DFT results

CH3CH2O on F/Ru(0001) at an F precoverage of 11.8 atoms/nm² (surface cell area 1.02 nm²) was studied in RPBE//rev-vdW-DF2 (remark: the same calculation in rev-vdW-DF2 missed its lab check on clean surfaces), where its ΔE_form with CH4, H2O and H2 gases as the energy reference equals 2.71 eV and its adsorption energy penalty vs. the clean surface (positive = weaker binding) equals 0.87 eV. Within DFT-HSE06, interstitial O near the interface of amorphous HfO2 on amorphous Al2O3 (0.9 Å into the amorphous Al2O3 from interface 2, bonded to 2 O at charge +2, bonded to 2 Al + 2 Hf at charge -2, Fermi level at the VBM of amorphous HfO2, against O2 molecules) (remark: one site in one model; the defect moves or rebonds away from this site; not converged with the cell's size; not checked against measurements) is found to have an E_f (q = 0) of 1.13 eV and an E_f (q = -2) of 4.45 eV. Within DFT-HSE06, V_O near an interface of ZrO2/SiO2/Si(001) (1.0 Å into the amorphous ZrO2 from interface 3, the second interface of SiO2 with ZrO2, at a site bonded to 1 Si + 2 Zr, Fermi level at the VBM of Si, against O2 molecules) (remark: one site in one model; not checked against measurements) is found to have an E_f (q = 0) of 5.89 eV. Within RPBE//rev-vdW-DF2, Al(Me-amd)(CH3) adsorbed on Al/Cu-terminated η2-CuAl(001) (axes b < c < a) (Me-amd: N,N'-dimethylacetamidinate) (remark: the same calculation in rev-vdW-DF2 missed its lab check) is found to have an E_form using solid Al and CH4, NH3 and H2 gases as references of 4.40 eV.